Computed values

With HISS, we obtain for a neutral Rh vacancy in ScRhNi4 (F-43m) (24-atom cell) (remark: doubtful: the cells may be in different spin or electronic states, so their differences needn't come from the stated change) an electronic density of states near the Fermi level (within about 0.4 eV) of 0.380 states/eV per atom, a spin polarization ratio near the Fermi energy of -43.22 %, a total magnetic moment per cell of 10.73 μ_B and a largest on-site spin moment of 1.026 μ_B.

Calculations on O substituting for C (next to 3 Al and 3 Ti) in Al4Ti3C6 (R-3m) (16.7% O doping) with r2SCAN (remark: doubtful: the average over energy may be far from the value at the Fermi level itself, and can even change the other way) yield an electronic density of states near the Fermi level (within about 0.4 eV) of 0.270 states/eV per atom.

Calculations on Ta2W4Mo (R-3m) with r²SCAN+SOC yield an electronic density of states near the Fermi level (within about 0.4 eV) of 0.380 states/eV per atom.

With r²SCAN-L, we obtain for Hg substituting for Au in Pt6AuGa (P4/mmm) (1 in 4) an electronic density of states near the Fermi level (within about 0.4 eV) of 0.852 states/eV per atom.

With rMS-RPBEl, we obtain for Mo substituting for Cr in Ta3W4Cr (P4/mmm) (site fraction 1/4) an electronic density of states near the Fermi level (within about 0.4 eV) of 0.549 states/eV per atom.

With HSE06, we obtain for Ag substituting for Cu (site 2 of 2) in Cu3Al (Pmmn) (1 in 24) an electronic density of states near the Fermi level (within about 0.4 eV) of 0.255 states/eV per atom.

Calculations on Mn substituting for Ni in VRuNiGa (I-4m2) (site fraction 1/8) with r2SCAN yield an electronic density of states near the Fermi level (within about 0.4 eV) of 0.646 states/eV per atom.

With r2SCAN, we obtain for Ga substituting for W in hP12-WB2 (site fraction 1/16) an electronic density of states near the Fermi level (within about 0.4 eV) of 0.261 states/eV per atom.

With optB88-vdW, we obtain for Ag substituting for Mg in MgV2O4 (Imma) (site fraction 1/4) an electronic density of states near the Fermi level (within about 0.4 eV) of 0.431 states/eV per atom, a spin polarization ratio near the Fermi energy of 94.05 %, a total magnetic moment per cell of 15 μ_B and a largest on-site spin moment of 2.012 μ_B.

With r2SCAN, we obtain for Ge substituting for Al (next to 10 Al and 3 Co) in Co2Al5 (P63/mmc) (1 in 20) an electronic density of states near the Fermi level (within about 0.4 eV) of 0.264 states/eV per atom.

With OFR2, we obtain for Au substituting for Pd in Rh7Pd (Fm-3m) (site fraction 1/4) an electronic density of states near the Fermi level (within about 0.4 eV) of 1.551 states/eV per atom.

With PBEsol, we obtain for a neutral Ni vacancy defect in BaIrNiAs2 (I-4m2) (25-atom simulation cell) an electronic density of states near the Fermi level (within about 0.4 eV) of 0.744 states/eV per atom.

Calculations on Fe substituting for Cu in ZrCuSiP (P4/nmm) (site fraction 1/8) with PBEsol (remark: doubtful) yield an electronic density of states near the Fermi level (within about 0.4 eV) of 0.274 states/eV per atom.

Calculations on a neutral La vacancy in LaY5Al4 (P4/mmm) (40-atom cell) with r2SCAN yield an electronic density of states near the Fermi level (within about 0.4 eV) of 0.663 states/eV per atom.

Calculations on a neutral Ag vacancy defect (site 1 of 3) in MgPd6Ag5 (C2/m) (36-atom simulation cell) with HSE06 yield an electronic density of states near the Fermi level (within about 0.4 eV) of 0.288 states/eV per atom.

With r²SCAN-L, we obtain for P substituting for Te (site 1 of 2) in NbMo3Se6Te2 (P3m1) (site fraction 1/8) an electronic density of states near the Fermi level (within about 0.4 eV) of 0.381 states/eV per atom.

Calculations on a neutral Y vacancy defect (13-fold site) in Y9Al3N2 (P-3m1) (28-atom simulation cell) with HSE06 yield an electronic density of states near the Fermi level (within about 0.4 eV) of 0.515 states/eV per atom.

Calculations on Pd7Cu2 (C2/m) with optPBE-vdW yield an electronic density of states near the Fermi level (within about 0.4 eV) of 1.359 states/eV per atom.

Calculations on Ti substituting for Ta in D022 TaPd3 (I4/mmm) (site fraction 1/9) with r2SCAN yield an electronic density of states near the Fermi level (within about 0.4 eV) of 0.374 states/eV per atom.

Calculations on neutral He in an interstitial position in Ta3Bi2S6 (P6_3/mcm) (44-atom simulation cell) with PBEsol yield an electronic density of states near the Fermi level (within about 0.4 eV) of 0.369 states/eV per atom.

With r2SCAN, we obtain for Ti2Ir2Co2ZnIn (P-4m2) an electronic density of states near the Fermi level (within about 0.4 eV) of 0.403 states/eV per atom, a spin polarization ratio near the Fermi energy of 31.62 % and a largest on-site spin moment of 1.249 μ_B.

Calculations on Ta substituting for W (site 1 of 2) in W2VSnS8 (Cm) (1 in 4) with r²SCAN+rVV10 yield an electronic density of states near the Fermi level (within about 0.4 eV) of 0.357 states/eV per atom, a spin polarization ratio near the Fermi energy of -20.57 %, a total magnetic moment per cell of 2.566 μ_B and a largest on-site spin moment of 1.253 μ_B.

In the lab, MnN (θ, tetragonally distorted rocksalt, I4/mmm) shows an ordered moment of 3.3 μB (for Mn, 298 K, neutron powder diffraction). Calculations on theta-MnN (I4/mmm) with HISS yield an electronic density of states near the Fermi level (within about 0.4 eV) of 0.197 states/eV per atom and a largest on-site spin moment of 3.837 μ_B.

With HISS, we obtain for Ba2PdAg3Sb4 (P-4m2) (remark: doubtful) an electronic density of states near the Fermi level (within about 0.4 eV) of 0.325 states/eV per atom.